DFT results

GGA-PBEsol predicts that a Sb_Se center in PdSeS (Pca2_1) (1-in-8 replacement) has a calculated gap between the highest occupied and lowest unoccupied levels of 0.000 eV.
rev-vdW-DF2 predicts that Bi substituting for S (site 4 of 5) in Hf3S5Se (P3m1) (5% Bi) has a calculated gap between the highest occupied and lowest unoccupied levels of 0.000 eV.
GGA-PBE gives a V_Si^× center (site 8 of 9) in GeSi3 (P3m1) (supercell size: 36 atoms) a calculated gap between the highest occupied and lowest unoccupied levels of 0.000 eV.
HSE06@PBE predicts that a N_i^× center in Ge2SiN4 (Cc) (supercell size: 28 atoms) has a calculated gap between the highest occupied and lowest unoccupied levels of 1.501 eV, a total spin moment per cell of 1 μ_B and a largest single-site spin moment (m_max) of 0.176 μ_B.
SCAN predicts that a Sb_Te center in ZnHg3Te4 (P-43m) (1-in-16 replacement) has a calculated gap between the highest occupied and lowest unoccupied levels of 0.000 eV.
GGA-PBEsol predicts that a P_S center in Pb2SSe (R-3m) (biaxially strained by +1.5% in the (0001) plane ({111} in cubic notation), 14.3% replaced by phosphorus) has a calculated gap between the highest occupied and lowest unoccupied levels of 0.000 eV.
revPBE predicts that a V_Si^× center (site 3 of 3) in Ge13Si3 (Cm) (supercell size: 32 atoms) has a calculated gap between the highest occupied and lowest unoccupied levels of 0.000 eV.
r²SCAN gives a V_S^× center in HfSSe (P-3m1) (supercell size: 24 atoms) (remark: doubtful: the moment doesn't fit the electron count, so bands are partly filled on this k-mesh) a calculated gap between the highest occupied and lowest unoccupied levels of 0.000 eV.
GGA-PBE gives an Au_Pt center (6-fold site) in Pt2KSe3 (R-3m) (1-in-8 replacement) a calculated gap between the highest occupied and lowest unoccupied levels of 0.000 eV.
PBE+D3(BJ) gives In2GaSbAs2 (P3m1) a calculated gap between the highest occupied and lowest unoccupied levels of 0.000 eV.
HSE06@PBE gives a V_Te^× center in MgPbSeTe (R3m) (supercell size: 28 atoms) a calculated gap between the highest occupied and lowest unoccupied levels of 0.776 eV.
TPSS gives a Ge_Si center (site 4 of 8) in MoWSi4 (P2) (1-in-24 replacement) a calculated gap between the highest occupied and lowest unoccupied levels of 0.000 eV.